Computed values

reaction C2* → 2 C* on Mo(110) precovered with 10.7 O per nm², A = 1.12 nm²; rev-vdW-DF2 (remark: this method missed its lab check on clean surfaces' barriers; the layer has a lower arrangement that the search missed; the layer rearranges into a higher form than its reference, and a lower one may exist); Ea,rev (from separately adsorbed products): 2.29 eV; ETS(covered) − ETS(clean), both relative to the gas phase: 0.86 eV